DFT results

DFT-HSE06 predicts that a nearest-neighbor Zn(Al)–Zn(Al) pair in alpha-Al2O3 (R-3c, No. 167) (ground-state structure at each charge state q) (remark: the spin is unsure; the supercell may bias an open shell's anisotropy; its two charges lie on unlike sites or axes; not checked against measurements) has a (+1/0) charge transition level above the VBM at -1.5% hydrostatic volume change of 0.594 eV, a (+1/0) charge transition level above the VBM at +1.5% hydrostatic volume change of 0.536 eV, a defect level E(+1/0) − Ev, (001) biaxial strain of -2% of 0.551 eV, a defect level E(+1/0) − Ev, (001) biaxial strain of +2% of 0.399 eV, a CTL (+1/0) from the valence band edge at -1% strain, [100] uniaxial loading, most favourable orientation of 0.552 eV and a CTL (+1/0) from the valence band edge at +1% strain, [100] uniaxial loading, most favourable orientation of 0.535 eV.
DFT-HSE06 gives a nearest-neighbor Ga(i)–B(Ga) pair in GaN (ground-state structure at each charge state q) (remark: not checked against measurements) a (+1/0) charge transition level above the VBM at -1.5% hydrostatic volume change of 3.074 eV, a (+1/0) charge transition level above the VBM at +1.5% hydrostatic volume change of 3.010 eV, a defect level E(+1/0) − Ev, (001) biaxial strain of -2% of 2.900 eV, a CTL (+1/0) from the valence band edge at -1% strain, [100] uniaxial loading, most favourable orientation of 3.006 eV and a CTL (+1/0) from the valence band edge at +1% strain, [100] uniaxial loading, most favourable orientation of 3.034 eV.
DFT-HSE06 gives a nearest-neighbor Zr(Sc)–N(O) pair in bixbyite Sc2O3 (ground-state structure at each charge state q) (remark: its two charges lie on unlike sites or axes; not checked against measurements) a (0/-2) charge transition level above the VBM at -1.5% hydrostatic volume change of 5.538 eV, a (0/-2) charge transition level above the VBM at +1.5% hydrostatic volume change of 5.429 eV, a charge transition level ε(0/-2) relative to the VBM at -2% biaxial strain in the (001) plane, most favorable defect orientation of 5.504 eV, a charge transition level ε(0/-2) relative to the VBM at +2% biaxial strain in the (001) plane, most favorable defect orientation of 5.316 eV, a CTL (0/-2) from the valence band edge at -1% strain, [110] uniaxial loading, most favourable orientation of 5.472 eV and a CTL (0/-2) from the valence band edge at +1% strain, [110] uniaxial loading, most favourable orientation of 5.440 eV.
DFT-HSE06 gives a nearest-neighbor v(As)–Zn(Ga) pair in GaAs (ground-state structure at each charge state q) a (+2/0) charge transition level above the VBM at -1.5% hydrostatic volume change of 0.238 eV, a (+2/0) charge transition level above the VBM at +1.5% hydrostatic volume change of 0.443 eV, a charge transition level ε(+2/0) relative to the VBM at -2% biaxial strain in the (001) plane, most favorable defect orientation of 0.043 eV, a charge transition level ε(+2/0) relative to the VBM at +2% biaxial strain in the (001) plane, most favorable defect orientation of 0.331 eV, a CTL (+2/0) from the valence band edge at -1% strain, [110] uniaxial loading, most favourable orientation of 0.212 eV and a CTL (+2/0) from the valence band edge at +1% strain, [110] uniaxial loading, most favourable orientation of 0.342 eV.
DFT-HSE06 predicts that a nearest-neighbor v(O)–Y(Hf) pair in m-HfO2 (ground-state structure at each charge state q) (remark: the supercell may bias an open shell's anisotropy; its two charges lie on unlike sites or axes; not checked against measurements) has a (+1/0) charge transition level above the VBM at -1.5% hydrostatic volume change of 3.877 eV, a (+1/0) charge transition level above the VBM at +1.5% hydrostatic volume change of 3.911 eV, a defect level E(+1/0) − Ev, (001) biaxial strain of -2% of 3.921 eV, a defect level E(+1/0) − Ev, (001) biaxial strain of +2% of 3.915 eV, a (+1/0) charge transition level above the VBM at -1% strain under uniaxial stress along [100] of 3.915 eV and a (+1/0) charge transition level above the VBM at +1% strain under uniaxial stress along [100] of 3.863 eV.
DFT-HSE06 predicts that Hf on Ge's site next to a vacancy of Ge in α-quartz GeO2 (P3121) (in its lowest form at each charge) (remark: the supercell may bias an open shell's anisotropy; depends on the cell's size; not checked against measurements) has a (0/-1) charge transition level above the VBM at -1.5% hydrostatic volume change of 2.891 eV, a (0/-1) charge transition level above the VBM at +1.5% hydrostatic volume change of 2.737 eV, a defect level E(0/-1) − Ev, (001) biaxial strain of -2% of 3.179 eV, a defect level E(0/-1) − Ev, (001) biaxial strain of +2% of 2.432 eV, a CTL (0/-1) from the valence band edge at -1% strain, [100] uniaxial loading, most favourable orientation of 2.865 eV and a CTL (0/-1) from the valence band edge at +1% strain, [100] uniaxial loading, most favourable orientation of 2.715 eV.
DFT-HSE06 predicts that a nearest-neighbor Si(Y)–Hf(Y) pair in bixbyite Y2O3 (ground-state structure at each charge state q) (remark: the supercell may bias an open shell's anisotropy; its two charges lie on unlike sites or axes; not checked against measurements) has a (0/-1) charge transition level above the VBM at -1.5% hydrostatic volume change of 5.230 eV, a (0/-1) charge transition level above the VBM at +1.5% hydrostatic volume change of 4.984 eV, a charge transition level ε(0/-1) relative to the VBM at -2% biaxial strain in the (001) plane, most favorable defect orientation of 5.178 eV, a charge transition level ε(0/-1) relative to the VBM at +2% biaxial strain in the (001) plane, most favorable defect orientation of 4.868 eV, a CTL (0/-1) from the valence band edge at -1% strain, [110] uniaxial loading, most favourable orientation of 5.133 eV and a CTL (0/-1) from the valence band edge at +1% strain, [110] uniaxial loading, most favourable orientation of 5.100 eV.
DFT-HSE06 predicts that Ti on Zn's site in zinc-blende ZnSe (F-43m) (in its lowest form at each charge) (remark: not checked against measurements) has a (+1/0) charge transition level above the VBM at -1.5% hydrostatic volume change of 1.371 eV, a (+1/0) charge transition level above the VBM at +1.5% hydrostatic volume change of 1.377 eV, a charge transition level ε(+1/0) relative to the VBM at -2% biaxial strain in the (001) plane, most favorable defect orientation of 1.336 eV, a charge transition level ε(+1/0) relative to the VBM at +2% biaxial strain in the (001) plane, most favorable defect orientation of 1.295 eV, a CTL (+1/0) from the valence band edge at -1% strain, [110] uniaxial loading, most favourable orientation of 1.335 eV and a CTL (+1/0) from the valence band edge at +1% strain, [110] uniaxial loading, most favourable orientation of 1.353 eV.